Formula  Symmetry  Case  Theory  Minimum He-Rh distance [angstrom]  Minimum He-Al distance [angstrom]  He–vacancy distance (vacancy on the nearest ideal Al site) [angstrom]
RhAl (rhodium aluminide)  Pm-3m  bound He–vacancy pair, with the vacancy on the Al site,, He next to 8 Rh and 6 Al  r2SCAN  2.63  2.93  0.00